Simulation summary

DFT (r2SCAN) run on PdAl2F8 [C2/m], (20-1) surface finished: adsorbate bond length d(CO) = 1.127 angstrom
r²SCAN+rVV10 run on NaSc6RuI12(10-11) [R3, rhombohedral] finished: adsorbate bond length d(CO) = 1.125 angstrom